DFT results

formula & system & method & remark & formation energy of the final state from the neutral site and gas-phase H₂ [eV] \\
\hline
intact Al-O bond near the interface of a-Al₂O₃ on SnO(001) & 0.4 Å into the amorphous Al2O3 from interface 1, total charge 0, reaction: Al-O + H2 → Al-H + H-O & HSE06+D3(BJ) & one path at one site in one model; an end point may not be fully relaxed; may include a change elsewhere in the stack; the products have a lower arrangement; not checked against measurements & 0.76 \\
missing oxygen atom near the interface of o-Hf₀.₅Zr₀.₅O₂(100) on a-Al₂O₃ & 5.9 Å into the orthorhombic Hf0.5Zr0.5O2 from interface 1, total charge 0, reaction: among the atoms of the O vacancy + H2, a step that breaks Zr-H and Hf-H and forms Hf-H & r2SCAN meta-GGA & one path at one site in one model; not checked against measurements & -1.19 \\
a regular Hf-O bond near the interface of HfO2 on GaAs(110) & 1.8 Å into the amorphous HfO2 from interface 1, the upper (110) face of GaAs against HfO2, total charge 0, reaction: Hf-O + H2 → Hf-H + H-O & RPBE & one path at one site in one model; the products have a lower arrangement; not checked against measurements & 1.71 \\